Calculated properties

Within DFT-r2SCAN, interstitial Ta (Taᵢ) in MoSi₂ (molybdenum disilicide) (#139) (remark: not checked against measurements; may not be converged with the cell's size; it pushes an atom of Mo off its site) is found to have a dissolution energy of Ta, referenced to bulk Ta of 7.45 eV. the gas-phase reaction Ta(tBu)Cl4 → TaHCl4 + Me2C=CH2 was studied in CCSD(T)//PBE0-D3(BJ) (remark: not checked against measurements; the saddle lies below the separated products), where its H_TS − H_reactants at 298 K, single step equals 89.3 kJ/mol.